Calculated properties

r2SCAN+rVV10 gives C34H18O2 (C2, #5) a zz component of the O electric-field-gradient tensor in its principal axis system of -17.5 ×10²¹ V/m², an EFG asymmetry (O) of 0.26, a magnitude of the O quadrupole coupling constant of 10.8 MHz and a highest nuclear quadrupole resonance frequency of oxygen of 3.21 MHz. r²SCAN gives Ce2IrIn8 (P4/mmm, #123) a magnetic moment of 0.0 μB/atom. r²SCAN gives Sc2RhSi3 (P63/mmc, #194) a nearest-neighbour Rh–Si distance of 2.31 Å and a nearest-neighbour Sc–Si distance of 2.89 Å. r2SCAN+rVV10 predicts that C16H14Cu2I2S2 (P-1, #2) has a nearest-neighbour C–H distance of 1.08 Å, a dNN(C–C) of 1.21 Å, a nearest-neighbour C–S distance of 1.77 Å, a nearest-neighbour Cu–S distance of 2.27 Å and a nearest-neighbour Cu–I distance of 2.60 Å. r2SCAN + spin-orbit coupling predicts that C30H34O8 (C2) has a SOC-induced valence-band spin splitting of 0.00 meV and a spin-orbit-induced spin splitting in the conduction band of 0.00 meV. r²SCAN predicts that CaAgSn3 (Cm) has a reflectance at 450 nm of 64 %, a reflectance at 550 nm of 57 %, a reflectance at 633 nm of 59 % and a reflectance at 650 nm of 60 %. r²SCAN predicts that MgHfCu2 (P4/mmm, #123) has a B0 of 91 GPa. HSE gives alpha′H-dicalcium silicate a calculated Eg (direct) of 6.19 eV and a calculated Eg^SOC of 6.19 eV. r²SCAN gives LiC6 (P6/mmm, #191) a shear modulus of 126 GPa, a Young modulus of 299 GPa, a Poisson's ratio of 0.19, a ρ of 2.22 g/cm^3, a hydrostatic bulk modulus of 65.8 GPa and an elastic anisotropy index Aᵁ of 26. r²SCAN gives Ag2HgF5 (C2/c) a magnetic moment of 0.0 μB/atom. r2SCAN+rVV10 predicts that Pb2O(OH)I (C2/m, #12) has an electron m* at 19° relative to the a axis of 0.29 m0, a b-axis electron effective mass of 0.84 m0 and an electron effective mass in a direction tilted 19 degrees from the perpendicular to the ab plane of 1.2 m0. r2SCAN+rVV10 gives Cs2KSn2Cl7 (I4/mmm, #139) a magnitude of the K quadrupole coupling constant of 0.289 MHz, a highest nuclear quadrupole resonance frequency of potassium of 0.145 MHz, a zz component of the Sn electric-field-gradient tensor in its principal axis system of -0.74 ×10²¹ V/m² and an EFG asymmetry (Sn) of 0.00. r²SCAN predicts that Li3AlSb2 (Ibam, #72) has a mean Li Bader volume of 4.2 Å³, a mean Al Bader volume of 10.5 Å³ and a mean Sb Bader volume of 54.4 Å³. r²SCAN predicts that V4AlC3 MAX phase (P63/mmc, #194) has an unscreened plasma energy of the conduction electrons of 2.49 eV, a lowest bare plasma energy over all polarisations of 1.43 eV, an energy of the lowest-lying plasmon of 13.18 eV, a total solar absorptance of an opaque surface of 43 %, a daylight transmittance of a 10 nm film of 20 % and a spectral width of the indefinite-permittivity range of 0.00 eV. r²SCAN gives Na3IrH6 (Pnma) an elastic stiffness constant C44 of 20.6 GPa, an elastic stiffness constant C55 of 17.5 GPa and an elastic stiffness constant C66 of 12.4 GPa. r2SCAN+rVV10 gives ordered Hf0.5Ti0.5Bi2 (I422, #97) a mean Hf Bader volume of 16.7 Å³, a mean Ti Bader volume of 13.3 Å³ and a mean Bi Bader volume of 29.9 Å³. r2SCAN+U gives Sr2EuCu2NbO8 (I4/mcm, #140) an E above hull of 0.0 meV atom⁻¹ and a ρ of 6.42 g/cm^3. r2SCAN+rVV10 predicts that CsAgHfCl6 (P-31c, #163) has an occupied Cl 3p band center relative to the valence band maximum of -2.60 eV. r²SCAN gives BaCa2Au4 (Immm, #71) a worst-axis ρ0λ of 29.7 ×10⁻¹⁶ Ω m². r²SCAN predicts that NbMnB4 (Pbam, #55) has an enthalpy of formation of -0.4 eV per atom. r2SCAN + spin-orbit coupling predicts that C12H14Cl2N2OSZn (P-1, #2) has a bandgap (r2SCAN, SOC included) of 2.95 eV. r2SCAN shifted to the HSE06 gap gives GaTc3O12 (R3c) a RI (long-wavelength limit) of 1.94, a high-frequency dielectric constant of 3.76, a refractive index n (λ = 589 nm) of 2.00, a long-wavelength birefringence of 0.042, a refractive-index anisotropy at 589 nm of 0.047 and an Abbe number Vd of 20. r2SCAN+rVV10 gives Rb3Sc2Br9 (P63/mmc, #194) a calculated Eg (direct) of 3.17 eV. r2SCAN+rVV10 gives C8H12HgN2S2 (C2/c) an E above hull of 149 meV atom⁻¹, a cohesive energy of the solid of 4.34 eV per atom, a ρ of 2.62 g/cm^3 and a DFT+SOC formation energy of -0.089 eV per atom. r²SCAN gives La3CoCu (P-1, #2) a nearest-neighbour La–Co distance of 2.41 Å and a dNN(Cu–Cu) of 2.57 Å. r²SCAN gives A15 V3Pd a V 3d projected DOS at the Fermi level (states/eV per V atom) of 0.95 and a Pd 4d projected DOS at the Fermi level (states/eV per Pd atom) of 0.30. r2SCAN+U gives TlMnF4·H2O (C2/c, #15) an elastic stiffness constant C11 of 66.2 GPa, an elastic stiffness constant C12 of 29.2 GPa, an elastic stiffness constant C13 of 19.2 GPa, an elastic stiffness constant C22 of 35.7 GPa, an elastic stiffness constant C23 of 18.5 GPa and an elastic stiffness constant C33 of 42.1 GPa. r²SCAN predicts that Mg2Ni2In (Immm, #71) has an absorptive part of the interband relative permittivity at 0.5 eV of 83, an absorptive part of the interband relative permittivity at 0.75 eV of 23, an absorptive part of the interband relative permittivity at 1 eV of 16, an absorptive part of the interband relative permittivity at 1.25 eV of 18, an absorptive part of the interband relative permittivity at 1.5 eV of 17 and an absorptive part of the interband relative permittivity at 2 eV of 15. r²SCAN predicts that NbAu3Zn2 (P4/mmm, #123) has a Nb 4d projected DOS at the Fermi level (states/eV per Nb atom) of 1.02, an Au 5d projected DOS at the Fermi level (states/eV per Au atom) of 0.086 and a Zn 3d projected DOS at the Fermi level (states/eV per Zn atom) of 0.005. r²SCAN predicts that Ba2CaZn3 (Cmmm, #65) has a spectral width of the indefinite-permittivity range of 0.00 eV and an average interband ε₂ between 800 and 2500 nm of 35. r²SCAN gives magnesium scandium sulfide thiospinel an energy separation between the two highest valence bands of 0.00 eV. r²SCAN predicts that Hg2(HF2)F3 (Cmcm, #63) has a hole effective mass along [001] of 1.5 m0 and a hole effective mass along a of 2.3 m0.